Compound  Method  Remark  Ideal work of separation (W_sep) [J m⁻²]
film of I4/mmm titanium trialuminide (001) on F-43m niobium iron antimonide (100)  r2SCAN+rVV10  this method failed a lab check: work of separation  3.48